Simulation summary

hybrid DFT (HSE06) run on NaCaSiO3(OH) (P21), Ca-on-Na antisite finished: (+1/-1) CTL above the VBM = 4.82 eV, (+1/-1) CTL below the CBM = 1.47 eV
DFT (r2SCAN) run on MnRhTiSe4 (Cm) finished: rms vibrational amplitude of Ti in the a direction at 298 K = 0.093 Å, rms vibrational amplitude of Ti in the b direction at 298 K = 0.094 Å, u_rms,∥c(Ti, 298 K) = 0.084 Å, rms vibrational amplitude of Se in the a direction at 298 K = 0.093 Å, rms vibrational amplitude of Se in the b direction at 298 K = 0.087 Å, u_rms,∥c(Se, 298 K) = 0.088 Å